First-principles data

- Sr2HgO2I2 (C2/m): r2SCAN+rVV10 shifted to the HSE06 gap refractive index along the b axis at 589 nm 2.09, refractive index n for 589 nm light polarised at 59° to the c axis 2.11, refractive index n at 26° from [100] (λ = 589 nm) 2.19
- Y6Ir5Ag (Immm): r2SCAN PDOS(EF) of yttrium 4d orbitals per eV per atom of Y 0.32, PDOS(EF) of iridium 5d orbitals per eV per atom of Ir 0.36, PDOS(EF) of silver 4d orbitals per eV per atom of Ag 0.064